DFT results

With PBEsol, we obtain for a Ti dopant on a Zr site (Ti_{Zr}) in CuZrGe (space group Pnma, no. 62) (1 in 8) an energy of substitution of 0.64 eV.
Calculations on Al substituting for Si in Ti3Si (space group Cmcm) (1 in 8) with SevenNet-0 (machine-learned potential) yield an energy of substitution of 0.81 eV.